DFT results

1. BaPdSb2 (barium palladium antimonide) [Cmcm], (001) surface plane, terminated by BaPdSb2 over BaPdSb2: r2SCAN+rVV10 E_vac − EF 3.7 eV
2. CaCrNiAs2 (calcium chromium nickel arsenide) [I-4m2], (103) surface plane, terminated by Cr over As: DFT-r2SCAN E_vac − EF 3.8 eV
3. intermetallic YRu4Sn6 [I-42m], (101) surface plane, terminated by a half layer of YSn over Sn: DFT-r2SCAN E_vac − EF 4.2 eV
4. Sr2CaAg2 [P4/mbm], (100) surface, ending in Ca over Ag: DFT-r2SCAN E_vac − EF 2.7 eV
5. fcc calcium, (110) surface plane, terminated by a half layer of Ca over Ca: DFT-r2SCAN E_vac − EF 2.9 eV [experiment: Ca (Fm-3m): work function 2.87 eV (photoelectric)]
6. Sr2Pd2Ge [Fdd2], (100) surface, ending in Ge over Sr: DFT-r2SCAN E_vac − EF 3.1 eV
7. AuCd-type MoPt, (101) surface plane, terminated by Mo over Pt: DFT-r2SCAN E_vac − EF 4.4 eV
8. intermetallic ScPtIn [P-62m], (11-20) surface plane, terminated by 2 Sc over In: DFT-r2SCAN E_vac − EF 3.8 eV
9. VFeSb (vanadium iron antimonide) [F-43m], (100) surface plane, terminated by a half layer of Fe over VSb: DFT-r2SCAN E_vac − EF 3.6 eV
10. Sr2Ir4AlSi3 (strontium iridium aluminum silicide) [P-4m2], (100) surface plane, terminated by SrIr2AlSi over SrIr2Si2: DFT-r2SCAN E_vac − EF 3.7 eV
11. RbOs2O6 (rubidium osmium oxide) [Fd-3m], (111) surface plane, terminated by 3 O over Rb: DFT-r2SCAN E_vac − EF 4.9 eV
12. SrIr2P2 [P3221], (10-11) surface, ending in SrIr over P: DFT-r2SCAN E_vac − EF 3.2 eV